Calculated properties

When B2 TiRu is calculated with r2SCAN (remark: without LO-TO splitting), the ω_max(Γ) is 227 1/cm.

When Ba7Fe(BO3)6 [R-3] is calculated with r2SCAN+U (remark: without LO-TO splitting), the ω_max(Γ) is 1251 1/cm.

When K3Nb3O6(BO3)2 [P31m] is calculated with r2SCAN (remark: without LO-TO splitting), the ω_max(Γ) is 1325 1/cm.

When La5AgPb3 intermetallic [P63/mcm] is calculated with r2SCAN (remark: has imaginary modes; without LO-TO splitting), the ω_max(Γ) is 116 1/cm.

When Sr3Se2S [P-3m1] is calculated with r2SCAN+rVV10 (remark: without LO-TO splitting), the ω_max(Γ) is 239 1/cm.

When Zr4RhZn [P4/mmm] is calculated with r2SCAN (remark: without LO-TO splitting), the ω_max(Γ) is 229 1/cm.

When titanium aluminum carbide (Ti6Al2C) [Fm-3m] is calculated with r2SCAN (remark: without LO-TO splitting), the ω_max(Γ) is 608 1/cm.

We ran r2SCAN on strontium palladium platinum oxide (Sr2PdPtO6) [R-3] (remark: without LO-TO splitting) and found that its ω_max(Γ) is 608 1/cm.